Within r2SCAN-D4/SMD//B3LYP-D4, the aqueous cleavage of the Ti-O bond of Ti(OH)3-OSi(OH)3 (a cluster model of a silicate of Ti) by H3PO4 (3 further explicit waters, etchant at 1 mol/L, a path on which the metal first binds the new group) (remark: this method missed its lab check; the metal has fewer neighbors than in many solids, so may react far more easily than its film; the metal may hold too few waters; ωB97M-V's barriers on metals are below measured ones; forms with a further bridge, which can be much lower, were left out) is found to have a Gibbs free energy barrier at 25 °C (largest rise from the reactants or any preceding minimum) of 44.2 kJ/mol and a log10(k_Eyring/s⁻¹) per bond at 25 °C with 1 mol/L etchant of 5.1.
A Cu atom (in C5H7CuO2; bonded to 2 O, and to O of the surface) of the adsorbed product of the step O-H* + Cu(acac)2 → O-Cu(acac)* + Hacac on silanol-terminated SiO2 (α-cristobalite, (101) face) with 4.9 single ≡Si–OH sites per nm² (surface coverage 0.61 nm⁻²) was studied in PBEsol ΔSCF on r2SCAN+rVV10 geometries (remark: its lab check passed, but had no case like this; its calibration, in a metal, may not carry over; the product may have lower forms; less sure, as electrons probably drifted into a level that the hole pulls down; about the mean of a spin-split line; less sure for a transition metal in a compound), where its binding energy E_b of the copper 2p3/2 level with respect to the vacuum level of the surface without adsorbates (calibrated to one measured line) equals 939.10 eV.
Al diffusion along the Σ3 (112)[1-10] symmetric tilt grain boundary in bcc Mo was studied in PBEsol (remark: the same calculation in r2SCAN missed its lab check), where its Al_Mo–V_Mo pair migration barrier along [1-10] equals 1.43 eV and its Al_Mo–V_Mo pair migration barrier along [11-1] equals 1.19 eV.
Within PBEsol, sphalerite-type AlN with Li and Ti occupying 2.08% and 4.17% of the cation sublattice, respectively (σ = 0, single SQS configuration, Al45Ti2LiN48) (remark: the same calculation in HSE06 missed its lab check) is found to have a calculated bandgap energy (counting any defect levels) of 1.53 eV.
Within r2SCAN+rVV10, the reaction GeH3SiH3(g) → GeH2SiH3* + H* (dissociative adsorption) at two bonded surface atoms (bare Ge and bare Ge) on H-covered Ge(110) surface, apart from the reacting sites (1.36 nm² slab cell) is found to have a d(Ge–Ge) at the TS (bond formed) of 2.99 Å, a transition-state interatomic distance of the H–Ge bond made in the reaction of 1.64 Å, a TS bond length of the Ge–H bond that is cleaved of 1.90 Å and a lower bound on the imaginary mode frequency at the first-order saddle point of 272 cm^-1.
the reaction Ir(cyclo[CH2CHCHCHCHCH])(EtCp)* → Ir(EtCp)* + cyclo[CH2CHCHCHCHCH]* on Ir(100) was studied in harmonic transition-state theory on r2SCAN+rVV10//rev-vdW-DF2 (remark: the same calculation in rev-vdW-DF2 missed its lab check on barriers; an adsorbate's ring lies on the surface, and has nearly left its metal), where its lg(k_fwd/s⁻¹) at 200 °C equals 5.2, its lg(k_fwd/s⁻¹) at 300 °C equals 6.5 and its lg(k_fwd/s⁻¹) at 400 °C equals 7.5.
gaseous Sn(vinyl)4 (name: tetravinyltin) was studied in binary-encounter-Bethe (BEB) theory on G0W0 levels//ωB97X-D3(BJ) (remark: not checked against measurements), where its electron kinetic energy at the ionisation cross-section peak (E_peak) equals 68 eV.
Within PBE0-D3(BJ)//ωB97X-D3(BJ), the gas-phase dissociative electron attachment e⁻ + InCl2(hfac) → InCl2⁻ + hfac (hfac: hexafluoroacetylacetonato) (remark: not checked against measurements) is found to have a reaction threshold energy from thermochemistry at 0 K of 0.44 eV.
Ge-substituted AlSb (F-43m, 3.12% Ge occupancy on the Sb site, 5.4×10²⁰ cm⁻³) (neutral dopant repeated periodically, cell clamped at the dopant-free r2SCAN+rVV10 lattice, SO coupling ignored) was studied in TASK on r2SCAN geometries (remark: not checked against measurements), where its dopant-induced VB edge shift (host-core reference) equals 0.085 eV, its band-unfolding weight of the VBM state equals 99 %, its Ge character at the top of the valence band equals 3.8 %, its doping-induced conduction band edge shift (aligned at the host cores) equals 0.048 eV, its CBM spectral weight equals 100 % and its Ge contribution to the conduction band minimum equals 0.7 %.
Within CCSD(T)//ωB97X-D3(BJ), the gas-phase dissociative ionization e⁻ + Si(CH2tBu)Cl3 → Si(CH2tBu)Cl2 + Cl⁺ + 2 e⁻ (remark: not checked against measurements) is found to have a reaction threshold energy from thermochemistry at 0 K of 17.65 eV.
Within RPBE//rev-vdW-DF2, the reaction AlI3* → AlI2* + I* on Al/Co-terminated CoAl(110) precovered with 6.6 CO per nm² (0.91 nm² cell) (remark: the saddle has no imaginary mode on a rigid slab; the layer rearranges into a higher form than its reference, and a lower one may exist) is found to have a saddle-point energy with respect to the gaseous reactant of 1.41 eV.
Al(CH3)2ClI adsorbed on Al/Cu-terminated θ-CuAl2(101) was studied in rev-vdW-DF2, where its closest Cl(ads)–Al(surf) contact equals 2.45 Å, its closest I(ads)–Al(surf) contact equals 2.80 Å, its closest I(ads)–Cu(surf) contact equals 2.95 Å, its aluminum–carbon bond length in the adsorbate equals 1.95 Å, its aluminum–chlorine bond length in the adsorbate equals 2.30 Å and its aluminum–iodine bond length in the adsorbate equals 2.79 Å.